DFT results

BiLiS2 (space group I41/amd) | r²SCAN+rVV10 | formation energy -0.86 eV/atom
(001) Ir2BaGe2 surface (space group I4/mmm) | r²SCAN+rVV10 | surface energy 0.96 J/m2
Mn2W3N5 (space group P-6m2) | r2SCAN | shear modulus 128 GPa | Young's modulus 332 GPa
(331) SnZnRu2 surface (space group Fm-3m) | PBEsol (remark: perhaps lowered by a distortion) | surface energy 2.01 J/m2
InYPb2Ca2Te6 (space group C2/m) | r2SCAN | magnetic moment 0.00 μB/atom
(112) Cr5B4 surface (space group P42/mmc), no spin | PBEsol | surface energy 3.23 J/m2
Sn4B2O11 (space group P-1) | r2SCAN | bulk modulus 170 GPa
CuBiI4 (space group P4122), H_i | r²SCAN, against HSE06's band edges | defect's donor level, below the conduction-band bottom 1.04 eV | defect's acceptor level, above the valence-band top 1.34 eV | defect's deepest level, from the nearer band edge 1.04 eV | formation energy of interstitial H⁺ at the valence-band top 0.46 eV
(100) Nb2Sn2O7 surface (space group C2/c) | r²SCAN+rVV10 | surface energy 0.72 J/m2
Hf5InLa3Se3S10 (space group C2/m) | r2SCAN | mean surface energy of the equilibrium shape 0.17 J/m² | share of the equilibrium shape on its main form of face 83 % | flatness of the equilibrium shape 8.72 | elongation of the equilibrium shape 1.07 | sphericity of the equilibrium shape 0.46
2H-tungsten disulfide | r2SCAN | electronic permittivity by r2SCAN 10.57 [experiment: WS2 (3R, R3m): electronic permittivity 6.8 (along c, 77 K, derived from reflectance at 0.83 um, liquid-nitrogen temperature)]
ilmenite-type CuVO3 (space group R-3) | PBEsol with ACBN0's U's | mean U of the most electronegative anion's p shell by ACBN0 6.9 eV
BiIn2O3F3 (space group Pca21) | r2SCAN | volume 13.4 Å³/atom
dolomite-type CaSnB2O6, F_O | the study of a defect in HSE06 (on r²SCAN's structures) | dopant donor level below the conduction-band bottom, by HSE06 1.49 eV | defect's acceptor level by HSE06, above the valence-band top 4.39 eV | defect's deepest level by HSE06, from the nearer band edge 1.49 eV
V8Al6NiMgO32 (space group R3) | r²SCAN+rVV10 | volume 12.3 Å³/atom
InPt2Cs2 (space group R-3m) | r²SCAN+rVV10 | volume 42.4 Å³/atom